Computed values

compound	system	method	remark	result
initially bare TiN(100), then modified (added H: 11.2 per nm²)	recoil ejection of TiH from the surface, kick along the outward normal to the group TiH as a whole, which has 4 Ti-N and 1 Ti-H bonds to the surface and whose Ti lies 2.67 Å below the highest atom, 0.71 nm² cell at 0 K, one trajectory after a recoil of 8.857 eV	r2SCAN molecular dynamics	-	max. displacement in the slab as the TiH group gets clear 0.72 angstrom
rearranged form of amorphous HfO2 with F, then modified (added HF: 6.7 per nm²)	recoil ejection of HfF5 from the surface, HfF$_{5}$ incl. shared ligands, outward surface-normal recoil of 12.83 eV (one trajectory), 2 Hf-F, 3 F-Hf surface bonds, Hf 1.62 Å below the top atom, 1.19 nm² cell, 0 K	r2SCAN molecular dynamics	may be off, as the trajectory didn't conserve energy well; a learned potential made the glass	max. displacement in the slab as the HfF$_{5}$ group gets clear 3.50 angstrom
initially bare Al(100), then modified (added Cl: 3.1 per nm²)	recoil ejection of AlCl from the surface, kick along the outward normal to the group fragment of 1 Al and 1 Cl as a whole with ligands that it shared with its neighbours, which has 6 Al-Al and 1 Cl-Al bonds to the surface and whose Al lies 3.98 Å below the highest atom, 1.27 nm² cell at 0 K, one trajectory after a recoil of 4.351 eV	r2SCAN molecular dynamics	-	largest displacement in the slab (as the fragment of 1 Al and 1 Cl comes clear) 2.24 Å
dimerized Si$_{0.5}$Ge$_{0.5}$(100) (2×1) with one Cl adsorbed on every dimer atom	recoil ejection of SiCl from the surface, kick 25° from the outward normal at a random open azimuth to the group SiCl as a whole, which has 3 Si-Ge bonds to the surface and whose Si lies 2.03 Å below the highest atom, 1.22 nm² cell at 0 K, one trajectory after a recoil of 7.851 eV	r2SCAN molecular dynamics	-	max. displacement in the slab as the SiCl group gets clear 0.55 angstrom
GaN(0001), with NH2 on three in four of the top Ga atoms and NH3 on the rest	recoil ejection of NH3 from the surface, kick along the outward normal to the group NH3 as a whole, which has 1 N-Ga bond to the surface and whose N lies 0.55 Å below the highest atom, 1.05 nm² cell at 0 K, one trajectory after a recoil of 2.521 eV	r2SCAN molecular dynamics	may be off, as the trajectory didn't conserve energy well	max. displacement in the slab as the NH$_{3}$ group gets clear 0.77 angstrom